Simulation summary

When the band of the antisymmetric N-H stretch of weakly hydrogen-bonded NH2 bonded to Hf and Si (one mode per cell) at the reacting site before the step N-HfCl3* + NH3 → N-HfCl2(NH2)* + HCl (earlier: HfCl4 binds at N-H and loses Cl as HCl) on β-Si3N4(0001) surface terminated with 6.0 NH2 and 6.0 NH per nm² (lateral cell size 1.5 nm²) is calculated with r2SCAN+rVV10 (remark: such values missed their lab check in r2SCAN+rVV10), the ν̃_harm is 3559 cm^-1 and the harmonic freq. (deuterated, H → D) is 2623 cm^-1. We ran r2SCAN+rVV10 on the band of the bend of SiH bonded to Cl and two O (2 modes per cell) at the reacting site after the step O-SiHCl2* + H2O → O-SiHCl(OH)* + HCl (earlier: SiHCl3 binds at O-H and loses Cl as HCl) on amorphous SiO2 surface carrying 4.1 × 10¹⁴ OH/cm² (lateral cell size 1.5 nm²) (remark: such values missed their lab check in r2SCAN+rVV10; one small patch, and a learned potential made the glass; the product may have lower forms) and found that its intensity-weighted band center in the harmonic approximation is 841 cm^-1 and its harmonic freq. (deuterated, H → D) is 609 cm^-1. When the band of the torsion of OH bonded to Hf (mixed with the bend of OH bonded to two Hf; one mode per cell) at the reacting site after the step (O)2HfCl2* + H2O → (O)2HfCl(OH)* + HCl (earlier: HfCl4 binds at O-H and loses Cl as HCl, then the grafted group loses Cl as HCl to another O-H) on (-111) facet of monoclinic HfO2 hydroxylated to 2.3 terminal and 2.3 bridging OH sites per nm² (lateral cell size 1.3 nm²) is calculated with rev-vdW-DF2 (remark: such values missed their lab check in r2SCAN+rVV10; the product may have lower forms), the ν̃_harm is 510 cm^-1. We ran rev-vdW-DF2 on the band of the Ge-Si stretch of SiH3 bonded to Ge (mixed with the motion of the slab's own bonds; one mode per cell) at the reacting site after the step SiH4(g) → SiH3* + H* (at the two atoms of one dimer (bare Si and bare Ge)) on otherwise hydrogen-saturated 2×1 silicon (001) surface (lateral cell size 2.4 nm²) (remark: the product may have lower forms) and found that its ν̃_harm is 341 cm^-1.